Simulation summary

We ran r²SCAN ΔSCF on r²SCAN+rVV10 geometries on a surface Ti atom (bonded to 8 Si, and to S of the adsorbate; level with the adsorbate-free surface's top heavy atom) beside intact adsorbed EtSH on clean (001) face of TiSi2 in the C54 structure (adsorption density 0.64 nm⁻²) (remark: its lab check passed, but had no case like this; the thin slab distorts; the surface is metastable, as it has a lower form; its calibration, in a metal, may not carry over) and found that its core-level Ti 2p3/2 binding energy (from the Fermi level, calibrated to one measured line) is 453.86 eV.
When a surface Ti atom (bonded to 5 N, and to Cl of the adsorbate; level with the adsorbate-free surface's top heavy atom; one of 4 alike) beside intact adsorbed ZrCl4 on pristine TiN (100) facet (adsorption density 0.86 nm⁻²) is calculated with r²SCAN ΔSCF on r²SCAN+rVV10 geometries (remark: its lab check passed, but had no case like this; its calibration, in a metal, may not carry over), the core-level Ti 2p3/2 binding energy (from the Fermi level, calibrated to one measured line) is 454.81 eV.